freestanding Hf0.5Zr0.5O2 membrane with (111) faces and 5 cation layers, derived from the polar oIII polymorph (Pca2_1), c as the polar axis, Hf layers alternating with Zr layers, 45 Å² surface cell with 1 H2O added to each side and 1 H⁺ removed from the positive side and placed on the negative side / r²SCAN+rVV10 (remark: not checked against measurements) / distance between cation planes 1 and 2, counting from the positively polarised side: 2.959 Å / distance between cation planes 2 and 3, counting from the positively polarised side: 2.940 Å / distance between cation planes 3 and 4, counting from the positively polarised side: 2.946 Å / distance between cation planes 4 and 5, counting from the positively polarised side: 2.943 Å